Simulation summary

* gas-phase reaction SiBr3N(CH3)2 → SiBr3NCH3 + CH3: PBE0-D3(BJ) enthalpy change for the reaction at 298 K 352.1 kJ mol⁻¹, entropy of reaction at 298 K and 1 bar 183 J/(mol K)
* ZrN [Fm3̄m], Cl bound to the N vacancy: r2SCAN+rVV10 on rescaled r2SCAN geometries (remark: not checked against measurements; the small cell strains the interstitial, raising its energy) common logarithm of the vacancy content per matrix atom that puts half of the Cl in Cl–vacancy complexes at 100 °C -75.4, common logarithm of the vacancy content per matrix atom that puts half of the Cl in Cl–vacancy complexes at 400 °C -41.6, common logarithm of the vacancy content per matrix atom that puts half of the Cl in Cl–vacancy complexes at 800 °C -25.9
* initially clean Si(100)-p(2×2) (asymmetric dimers) with 3.4 Cl/nm² added, recoil ejection of SiCl from the surface, 1.18 nm² cell, 0 K, one simulation of a 9.252 eV kick along the outward normal to the whole SiCl unit, which is anchored by 3 Si-Si bonds and whose Si sits 1.94 Å below the top atom: r2SCAN molecular dynamics outward z-displacement of SiCl at time 9.83 fs 0.51 Å, outward z-displacement of SiCl at time 20.48 fs 1.01 Å, outward z-displacement of SiCl at time 34.36 fs 1.55 Å, outward z-displacement of SiCl at time 51.15 fs 2.07 Å, outward z-displacement of SiCl at time 69.59 fs 2.56 Å, outward z-displacement of SiCl at time 93.03 fs 3.05 Å
* monoclinic P21/c ZrO₂ co-doped with In (6.25%) and Ta (6.25%) on the cation sublattice, no applied stress, one SQS realization with cell contents Zr₂₈In₂Ta₂O₆₄: PBEsol average clamped static dielectric constant 21.0, smallest principal component of the clamped static dielectric tensor 17.1, second-largest principal static permittivity at constant strain 22.0, largest principal low-frequency dielectric constant, clamped (fixed strain) 23.9
* bare Co(0001), HfCl4 adsorbed on a full inhibitor layer of 3-hexyne (bound by hexyne → C6H9* + ½ H2; 3.4 per nm²), 1.47 nm² cell, gas at 10 Pa: transition-state theory on optB88-vdW//r2SCAN+rVV10 (remark: not checked against measurements; with estimated vibrations) log10 of the equilibrium fractional coverage of the molecular (non-dissociated) precursor state at 250 °C, ignoring its reactions -8.3
* amorphous InGaZnO₄ with a low mass density of 5.53 g cm⁻³, O atom (bonded to 1 In, 2 Ga and 1 Zn; 3.96 Å from the defect) at interstitial H (charge -1; as a hydroxyl; nearest metals In at 2.5 Å, Ga at 2.6 Å, In at 2.8 Å, In at 2.8 Å and Zn at 2.9 Å): HSE06 on r2SCAN geometries (remark: such values missed their lab check; a learned potential made the glass; it may ionize in a larger cell; metals trap two of the electrons, and in HSE06 such forms are almost never as stable as charge +1) nuclear quadrupole coupling constant C_Q of ¹⁷O 1.43 MHz
* bare (111) face of platinum, tetrakis(dimethylamido)hafnium adsorbed on a full inhibitor layer of butanethiol (bound by BuSH → C4H9S* + ½ H2; 5.4 per nm²), 1.67 nm² periodic slab, gas held at 10 Pa: transition-state theory on r2SCAN+rVV10 (remark: not checked against measurements; with estimated vibrations) log10 of the equilibrium fractional coverage of the molecular (non-dissociated) precursor state at 250 °C, ignoring its reactions -10.1
* a free-standing (101) film of 2 cation layers cut from tetragonal (P42/nmc) HfO2, indexed on a 3.6 × 3.6 × 5.2 Å cell, with 4 H2O taken up on each face per 45 Å² cell: one-shot HSE06 on r2SCAN+rVV10 orbitals and geometries (remark: not checked against measurements; it may have no barrier to the lower form; only metastable) ΔE vs. bulk m-phase (P21/c) and free H₂O at 0 K 8.0 meV per cation